Calculated properties

According to r2SCAN meta-GGA, Rb2TlSbO4 in Imm2 has a mean atomic volume of 22 Å^3/atom.